DFT results

DFT (r2SCAN) predicts that Ti₂CuCd (P4mm) has a theoretical band gap of 0.00 eV.
DFT (r2SCAN) gives PtIn₈O₈ (Fm3̄m) a crystal density of 7.64 g/cm3, a ΔE vs. competing phases of -12 meV/atom and an energy of cohesion of 4.37 eV atom⁻¹.
DFT (r2SCAN) predicts that interstitial H in LiAlO2 (I41/amd) has a binding energy of a single interstitial H atom of -3.90 eV, a relaxation volume Ω_rel of an interstitial hydrogen atom of 20.1 Å^3 and a Δμ_tot of the cell upon incorporation of a single H atom of 1 μ_B.
DFT (r2SCAN) predicts that Zr4Cu7Al4 (I-42m) has a theoretical band gap of 0.00 eV.